{"formula": "WFeP8", "sg": "P-31c", "xc": "r2SCAN", "real permittivity ε′ at 633 nm": 18, "imaginary part of the dielectric constant at a wavelength of 633 nm": 15}
{"formula": "tetragonal Sr2PdCu4Sb3", "sg": "P-4m2", "xc": "r2SCAN", "real permittivity ε′ at 633 nm": 6.2, "imaginary part of the dielectric constant at a wavelength of 633 nm": 16}